Computed values

HSE06-D3(BJ)//r²SCAN+rVV10 gives the reaction O-SnMe(NMe2)2* + NH3 → O-SnMe(NH2)(NMe2)* + HNMe2 (co-reactant's ligand exchange; following O-H* + SnMe(NMe2)3 → O-SnMe(NMe2)2* + HNMe2; the grafted Sn is bonded to one O of the surface) on α-cristobalite SiO$_2$(101) with a single-silanol density of 4.9 nm⁻² (1.63 nm² supercell) a computed thin-slab band gap including surface states before the reaction of 5.14 eV, an ε$_{HOMO}$ of the starting slab relative to the vacuum level of -6.19 eV, a lowest unoccupied orbital energy of the unreacted slab on the vacuum scale of -1.06 eV, a computed HOMO–LUMO gap of the thin slab at the TS (including surface states) of 4.71 eV, a computed thin-slab band gap including surface states after the reaction and removal of any gaseous product of 5.53 eV and an E$_{HOMO}$ (slab, vs. vacuum, after reaction, any gas product removed) of -6.75 eV.
HSE06-D3(BJ)//r²SCAN+rVV10 gives the etch step (*Ge)2GeBr2 → the surface without it + GeBr2(g) (GeBr2 leaving; once the site has reacted with 1 HBr) on Br-terminated Ge(111) (one Br per surface Ge atom) (1.25 nm² surface cell) (remark: includes the relief of any strain from the step before; includes the strain of a crowded layer; its k-points omit Γ, so the gap may be too wide) a computed thin-slab band gap including surface states after the reaction step and removal of any gaseous product of 0.51 eV, a highest occupied eigenvalue of the reacted slab, referenced to the vacuum level, with no gas-phase products present of -6.13 eV and an E$_{LUMO}$ − E$_{vac}$ of the slab (after the step, any gaseous product desorbed) of -5.62 eV.